Task: estimate the r2SCAN+D3(BJ) result for SnBiTe3 (R-3).
Answer: calculated E_gap 0.41 eV

Task: estimate the rev-vdW-DF2 result for MoVTe4 (P-3m1) (+2% biaxial strain in the (0001) plane, other dimensions held).
Answer: calculated E_gap 0.00 eV

Task: estimate the BEEF-vdW result for Al6Te7Se (Pm) (at 0.5 GPa).
Answer: calculated E_gap 0.00 eV

Q: What does HSE give for magnesium telluride (MgTe) (R3m)?
A: The calculated E_gap is 3.30 eV.
Measurements on MgTe (phase not stated) find a band gap of 3.49 eV.

Q: What does DD-r2SCANH give for Sr2ZnO3 (P-3m1)?
A: The calculated E_gap is 4.95 eV.

Task: estimate the HSEsol result for AgPb2As3 (Cc).
Answer: calculated E_gap 0.00 eV

Q: What does HSE12 give for NbMnPd6 (P4/mmm) (at 10 GPa)?
A: The calculated E_gap is 0.00 eV.

Task: estimate the vdW-DF2 result for iodine (I) (I4/mmm).
Answer: calculated E_gap 0.00 eV
In the lab, I2 (orthorhombic) shows a band gap of 1.3 eV (approximate value).